We ran DFT (r2SCAN) on SnGa$_{2}$Pt$_{2}$Y$_{2}$ in P1, #1 and found that its average distance from Sn to its 6 nearest neighbors is 2.809 Å.